wurtzite ZnS, initial structure: wurtzite by Stillinger-Weber (force field) => ΔE relative to P63mc (form 1) 0.00 meV atom⁻¹
rock-salt SiC [Fm-3m] by PW91 (remark: doubtful: it includes the strain energy of another functional's geometry) => ΔE relative to P63mc (form 1) 774.5 meV atom⁻¹